With HISS, we obtain for MgSc2Si2 (space group P4/mbm) a density of states within about 0.4 eV of the Fermi level of 0.245 states/eV per atom. Calculations on V_{Ti}[0] in SrLaTi2O6 (space group #121) (40-site supercell) with PBEsol yield a density of states within about 0.4 eV of the Fermi level of 0.000 states/eV per atom.